Crystal, Symmetry, System, Method, Remark, Mean transverse strain ε_trans [%]
ordered Ge0.2Si0.8, R3m, -0.75% [11-20] uniaxial strain, GGA-PBEsol, -, 0.158
ordered Cd0.6Zn0.4O, R-3m, +2% [0001] uniaxial strain, GGA-PBE, -, -0.630
ordered Cd0.5Hg0.5Te, R3m, -1.5% [1-100] uniaxial strain, GGA-PBEsol, -, 0.522
cristobalite-like boron orthophosphate, -, -0.5% [110] uniaxial strain, GGA-PBE, -, 0.046
Mg2SnSiN4, I-4, -0.8% [001] uniaxial strain, GGA-PBE, -, 0.313
Pb2ZrSnO6, P4mm, -1.2% uniaxial strain along [001], GGA-PBEsol, -, 0.319
intermetallic MnFePt2, I-4m2, -0.5% [001] uniaxial strain, GGA-PBE, -, 0.159
ordered Sn0.5Ge0.5Se2, P-3m1, -2.4% [0001] uniaxial strain, r2SCAN+D3(BJ), -, 0.245
intermetallic Ni2Cu3, R-3m, +3% [0001] uniaxial strain, GGA-PBEsol, -, -0.692
cobalt nickel titanium oxide (CoNiTi2O6), R3, +1.5% [0001] uniaxial strain, GGA-PBEsol, -, -0.392
ilmenite-type silver bismuthate, -, +2.4% [0001] uniaxial strain, r²SCAN, -, -0.546
trigonal tellurium, P3221, +2.4% [0001] uniaxial strain, PBE+D3(BJ), -, -1.132
intermetallic MnCo2, P-3m1, +2% [1-100] uniaxial strain, GGA-PBEsol, -, -0.482
titanium molybdenum sulfide (TiMoS4), P-6m2, +0.75% [1-100] uniaxial strain, PBE+D3(BJ), -, -0.167
sodium strontium bismuth oxide (NaSr3BiO6), R-3c, -1.2% [1-100] uniaxial strain, GGA-PBE, -, 0.348
α-gallia, R-3c, -1.2% [0001] uniaxial strain, GGA-PBE, -, 0.271
VTiCN, R3m, -1.2% uniaxial strain along [0001], r²SCAN, -, 0.275
MnCoNi6, P4/mmm, +1% uniaxial strain along [001], GGA-PBEsol, -, -0.362
InAlAsSb, P3m1, -1% [11-20] uniaxial strain, LDA, -, 0.266
indium gallium aluminum oxide (In2GaAlO6), P-6m2, +1.6% [0001] uniaxial strain, GGA-PBEsol, -, -0.469
Fe5Co2Pt2Ni, P4/mmm, -1% uniaxial strain along [110], GGA-PBEsol, -, 0.373
wurtzite AlP, P63mc, +2% uniaxial strain along [11-20], GGA-PBEsol, -, -0.537
21R-carborundum, -, -0.75% [0001] uniaxial strain, GGA-PBEsol, -, 0.074
ordered RuGe0.25Si0.75, R3, +3% [0001] uniaxial strain, GGA-PBEsol, -, -0.706
ordered Mg0.75Zn0.25O, R-3m, -0.5% [0001] uniaxial strain, GGA-PBE, doubtful, 0.086
Co3Pd, P-3m1, +1.5% uniaxial strain along [0001], GGA-PBEsol, -, -0.358
lithium tantalum niobium oxide (Li2TaNbO6), R3, +3.6% [0001] uniaxial strain, GGA-PBEsol, -, -0.957
ordered Mg0.2Zn0.8O, I-4m2, -0.75% [001] uniaxial strain, r²SCAN, -, 0.322
La2PbS4, I-42d, -3% uniaxial strain along [110], GGA-PBE, -, 1.316
hafnium tungsten nitride (HfWN2), P-6m2, -0.8% [0001] uniaxial strain, GGA-PBE, -, 0.217
ordered ScTe0.5Se0.5, P3m1, -1.5% [1-100] uniaxial strain, PBE+D3(BJ), -, 0.393
Ag6TeSe5, P3m1, -1.5% [0001] uniaxial strain, GGA-PBEsol, -, 0.481